{"compound": "HfTi3N2", "space_group": "P4mm", "system": "+2.25% uniaxial strain along [001], other dimensions held", "method": "HSE", "calculated band gap [eV]": 0.00}
{"compound": "Ca5PdCu4", "space_group": "P4/mmm, No. 123", "system": "on the lattice of Ca5PdAg4", "method": "HISS", "calculated band gap [eV]": 0.00}
{"compound": "Ruddlesden-Popper Ba2ZrO4", "space_group": "I4/mmm", "system": "+3% uniaxial strain along [001]", "method": "HSE", "calculated band gap [eV]": 4.77}
{"compound": "ZrRuIr2", "space_group": "P4/mmm", "method": "vdW-DF3-opt2", "calculated band gap [eV]": 0.00}
{"compound": "C2I4O2Pt2", "space_group": "C2/c", "system": "at 2 GPa", "method": "evGW@r2SCAN", "calculated band gap [eV]": 3.32}
{"compound": "Mo3TaC2N2", "space_group": "R-3m", "system": "on the lattice of Zr3TaC2N2", "method": "PBEsol+DMFT", "calculated band gap [eV]": 0.00}
{"compound": "ordered AgCd0.5Zn1.5GaS4", "space_group": "P1, No. 1", "system": "at 2 GPa", "method": "GGA-PBEsol", "calculated band gap [eV]": 1.51}
{"compound": "FeCuBi2O6", "space_group": "R3, No. 146", "method": "HSE", "remark": "not the ground state; doubtful", "calculated band gap [eV]": 0.34}
{"compound": "C16H11ClO", "space_group": "P1, No. 1", "system": "+1% biaxial strain in the (001) plane", "method": "HSE06+D3(BJ)", "calculated band gap [eV]": 3.07}
{"compound": "ordered In0.25Al0.75P0.5Sb0.25As0.25", "space_group": "Cm, No. 8", "system": "+2% biaxial strain in the (100) plane", "method": "optPBE-vdW", "calculated band gap [eV]": 0.73}
{"compound": "C4H4N6S2", "space_group": "C2/c", "method": "DSH", "calculated band gap [eV]": 6.33}
{"compound": "Ir2Rh3Pt2", "space_group": "C2/m, No. 12", "method": "AM05", "calculated band gap [eV]": 0.00}